Computed values

WPBr [R3m] was studied in PBE+D3(BJ), where its volume per atom equals 18.4 Å³/atom.
Within revPBE+D3(BJ), a 2D form of Al$_{2}$S$_{4}$Zn [R3m, rhombohedral] (1 layer thick) is found to have a cleavage energy of 1.11 J m-2.
The (11$\bar{2}$0) facet of AlO$_{4}$ScZn [R3m, rhombohedral] (8.0 Å thick film) was studied in PBEsol, where its surface energy per unit area equals 1.24 J m-2.
Within revPBE, the (111) facet of Al$_{3}$Ir [Pm$\bar{3}$m, cubic] (8.9 Å thick film) (remark: doubtful: the k-mesh, or the interpolation on it, may be too coarse) is found to have an electronic density of states near the Fermi level (within about 0.2 eV) of 0.300 states/eV per atom.
Within PBE, a Mg$_{\mathrm{Li}}$ center in AlLi [R$\bar{3}$m, rhombohedral] (25% Mg-doped, under +2% (111) epitaxial strain) is found to have an electronic density of states near the Fermi level (within about 0.4 eV) of 0.320 states/eV per atom.
Within PBE+D3(BJ), NbS$_{4}$W [Pmma, orthorhombic] is found to have an enthalpy of formation of -1.07 eV atom⁻¹.
Within PBE, a V$_{\mathrm{Se}}^{×}$ center (next to 3 Sn) in a sheet of HfS$_{4}$Se$_{2}$Sn$_{2}$ (27 atoms per supercell) (remark: doubtful) is found to have a valence band maximum below the vacuum level of 5.90 eV.
A (001) film of NiCu6 (about 8 Å thick ({311} on the underlying cubic axes), with Au for the outermost Cu) was studied in r²SCAN, where its electronic density of states near the Fermi level (within about 0.2 eV) equals 0.366 states/eV per atom.
AlAs$_{2}$Ga$_{2}$Sb [I$\bar{4}$m2, tetragonal] was studied in PET-OMat-S+D3(BJ) (machine-learned potential), where its volume per atom equals 24.8 Å³/atom.
As$_{2}$CoMnNa$_{2}$ [P$\bar{4}$m2, tetragonal] was studied in PBE (remark: doubtful), where its electronic density of states near the Fermi level (within about 0.4 eV) equals 0.559 states/eV per atom, its spin polarisation of the electronic states near the Fermi level equals 27.64 % and its maximum atom-resolved spin moment equals 2.934 μ_B.
The (110) facet of ClNa (4.0 Å thick film) was studied in PBE+D4, where its valence band maximum below the vacuum level equals 6.58 eV. Experiment gives ClNa (Fm-3m) an ionisation energy of 8.54 eV (photoelectric threshold).
Within PBE, a C$_{\mathrm{N}}^{×}$ center in CN$_{2}$Ta$_{6}$ [P$\bar{3}$1m, trigonal] (27 atoms per supercell) is found to have an electronic density of states near the Fermi level (within about 0.4 eV) of 0.329 states/eV per atom.
Within PET-OMat-S (machine-learned potential), the (010) surface of NbIrGe [Pnma] (3.9 Å film) is found to have a surface energy per unit area of 1.75 J m-2.
A 2D form of 3R-MoSSe [R3m, rhombohedral] (1 layer thick) was studied in HSEsol (remark: doubtful), where its valence band maximum below the vacuum level equals 6.45 eV.
A neutral O vacancy (site 2 of 3) in RuIr3O8 [Cmmm] (24-atom cell, from the pure elements) was studied in PBE, where its E$_{form}$ equals 3.34 eV.
Within PBEsol, InO$_{4}$ScZn [R3m, rhombohedral] is found to have a directional harmonic mean hole mass ⟨1/m$_{h}$*⟩⁻¹ of 1.955 m_e.